Calculated properties

At the DFT-r2SCAN level, orthorhombic PtSi (Pnma) shows a density of 12.29 g/cm³, an energy above competing phases of -32 meV/atom, a cohesive energy of 5.86 eV/atom and a states at Fermi level of 0.22 per eV per atom. Experimentally, PtSi (Pnma) has a density of 12.4 g/cm³ (300 K).
At the r2SCAN+rVV10 level, the chalcopyrite P2SnZn(112) surface (I-42d) (remark: may be polar) shows a surface energy of 1.1 J/m2.
At the DFT-HSE06 level, Bi4Fe3MnO12 (P1) shows a largest atomic moment of 3.81 μB, a magnetisation of 0.04 T and a lead of parallel spins over the best other order of -100 meV per magnetic atom.
According to r2SCAN+rVV10, InPrTe2 (R-3m) has a bulk modulus of 31 GPa.
According to HSE06+D3, Be2Te3Zn (Cc) has a bulk modulus in HSE06 of 63 GPa, a shear modulus in HSE06 of 38 GPa, a Young's modulus in HSE06 of 94 GPa, a ratio of bulk to shear modulus of 1.66 and a shear modulus of the softest plane and direction of 25.8 GPa.
According to G0W0 with the Wannier-Mott model (from r2SCAN), Ag3PSe4 (Pmn21) (remark: estimated for the indirect exciton, with the direct one at 1.61 eV, and with the binding by the Wannier-Mott model) has a calculated optical gap by G0W0 and the Bethe-Salpeter equation of 1.42 eV.
According to DFT-r2SCAN, the GaGdGe2Zn(0001) surface (P3m1) has a surface energy of 0.7 J/m2.
At the DFT-r2SCAN level, the B6Nb5(081) surface (Cmmm) shows a surface energy of 3.1 J/m2.
According to DFT-r2SCAN, the O7Tl4V2(0001) surface (P-3m1) has a surface energy of 0.2 J/m2.
At the DFT-r2SCAN level, orthorhombic perovskite BiInO3 (Pna21) shows a shear modulus of 48 GPa and a Young's modulus of 126 GPa.
At the r2SCAN+U level, CaCoF5 (C2/c) shows a calculated band gap of 2.7 eV.
At the DFT-r2SCAN level, Fe2GaTc (I4/mmm) shows a density of 8.95 g/cm³, an energy above competing phases of 169 meV/atom, a cohesive energy of 4.59 eV/atom and a states at Fermi level of 0.78 per eV per atom.
At the DFT-r2SCAN level, Bi2(SeO4)(TeO3)2 (C2/c) shows a density of 6.49 g/cm³, an energy above competing phases of 21 meV/atom and a cohesive energy of 3.79 eV/atom. Experiment gives it a density of 6.807 g/cm³ (calculated from unit cell, X-ray).
At the DFT-r2SCAN level, the beta-Si2Th(10-11) surface shows a surface energy of 1.0 J/m2.
According to DFT-r2SCAN, GaMnSi (P4/nmm) has a net moment of 0.8 μB/atom.
At the DFT-HSE06 level, pyrochlore Ca2O7Ru2 shows a calculated least direct gap of 0.93 eV, a density of 4.98 g/cm³ and an energy above competing phases of 22 meV/atom.
According to DFT-r2SCAN, Co7Fe (Fm-3m) has an energy of formation of 0.0 eV/atom.
According to DFT-r2SCAN, Ti3CN2 (Immm) has a shear modulus of 208 GPa and a Young's modulus of 502 GPa.
At the optB86b-vdW level, FGaO (Pnma) shows a density of 5.00 g/cm³ and an energy above competing phases of 22 meV/atom.
At the DFT-r2SCAN level, Ti2Co (Fd-3m) shows a volume of 15 Å³/atom.
According to r2SCAN+rVV10, As2I4 (P-1) has a density of 4.76 g/cm³, an energy above competing phases of 15 meV/atom and a cohesive energy of 2.13 eV/atom.
According to DFT-r2SCAN, the (112) surface of Nb4CoSi (P4/mcc) (no spin) has a surface energy of 2.6 J/m2.
At the DFT-r2SCAN level, rhombohedral La2Ni7 shows a bulk modulus of 131 GPa.
At the r2SCAN+rVV10 level, alpha-ZnP2O6 (C2/c) shows a density of 3.68 g/cm³, an energy above competing phases of -43 meV/atom and a cohesive energy of 5.14 eV/atom. Experiment gives ZnP2O6 (amorphous) a density of 2.88 g/cm³ (melt-quenched glass).